Task: estimate the PBEsol result for the tetragonal CoNiSi4(101) surface [#123] (slab thickness = 6.2 Å).
Answer: average nearest-neighbor distance 2.275 angstrom, vertical distance between the film's topmost and bottommost nuclei 4.449 angstrom and minimum interatomic distance 2.254 angstrom